Computed values

monoclinic MgSbSe2I (space group No. 12) (+1.6% uniaxial deformation along [100]) was studied in r2SCAN, where its unit cell dimension a equals 13.76 Å, its b lattice parameter equals 4.043 Å, its lattice parameter c equals 10.33 Å, its density equals 4.983 g/cm³, its mean nearest-neighbour distance equals 2.700 Å and its min. I–1NN distance equals 2.847 Å. Within r2SCAN, tetragonal CsPb2F5 (cesium lead fluoride) (space group No. 139) is found to have a lowest Γ-point phonon frequency excluding acoustic modes (imaginary reported as negative) of 52.05 cm-1, a one-third of the trace of the high-frequency dielectric tensor of 3.120, a n_∞ (orientational average) of 1.766 and a refractive index difference n_e − n_o of -0.090. Within PET-OMat-S+D3(BJ) (machine-learned potential), rhombohedral ZnSiS3 (space group No. 148) (remark: without LO-TO splitting) is found to have an ω_max(Γ) of 473 cm-1. orthorhombic Pb3Hg3SeTe5 (space group No. 25) was studied in PET-OMat-S+D3(BJ) (machine-learned potential) (remark: without LO-TO splitting), where its ω_max(Γ) equals 138 cm-1.